Computed values

GGA-PBEsol run on CaPtPb2O6 in Cmmm finished: electronic DOS in a window of about ±0.4 eV centered on the Fermi energy = 0.340 states/eV per atom
LDA run on zirconia in C2/m, No. 12 (remark: doubtful: it includes the strain energy of another functional's geometry) finished: formation energy = -3.66 eV/atom [measured: ZrO2 (phase not stated): formation enthalpy = -1097 kJ/mol (298 K)]
HSE run on CuInTe2 in I-42d, W substituting for In, 10% W finished: theoretical maximum gap around the Fermi energy = 0.694 eV, theoretical HOMO-LUMO gap = 0.694 eV, net spin magnetization integrated over the cell = 1 Bohr magnetons, largest atomic spin magnetic moment = 0.747 Bohr magnetons [measured: undoped CuInTe2 (I-42d): band gap = 0.96 eV (approximate)]
HSE run on Cu2HgSiSTe3 in Cm, No. 8, In_Hg, 1 in 4 finished: ΔE_sub = 0.34 eV
HSE run on ScAsTe in P4/nmm, No. 129, P_As, 1 in 8 finished: ΔE_sub = 0.22 eV
PET-MAD-S 1.6 (machine-learned potential) run on cubic magnesium germanide, Ge_Mg[0], 24-atom cell, Ge-rich finished: E_form = 1.29 eV
MS-PBEl run on La2Au3AgAl4 in P-4m2, No. 115 finished: electronic DOS in a window of about ±0.4 eV centered on the Fermi energy = 0.526 states/eV per atom
MACE-MPA-0 (machine-learned potential) run on MgMn2Cl6 in C2/m, No. 12, V_Mn[0], 36-atom cell, from the pure elements (remark: not the ground state; doubtful: it includes the strain energy of another functional's geometry) finished: E_form = 1.98 eV
HSE run on MgHg2Te3 (010) surface in Imm2, No. 44, 6.9 Å film finished: surface energy = 0.15 J m-2
r2SCAN+D3(BJ) run on ScAlCl6 in R3, No. 146, V_Cl[0] (site 2 of 2), 32-atom cell, from the pure elements finished: E_form = 4.36 eV
r²SCAN run on KNa2NiO2 in I4/mmm, No. 139 finished: spin polarization near EF = -100 %, largest atomic spin magnetic moment = 0.765 Bohr magnetons
rev-vdW-DF2 run on HfSeTe in P3m1, No. 156 finished: electronic DOS in a window of about ±0.4 eV centered on the Fermi energy = 0.206 states/eV per atom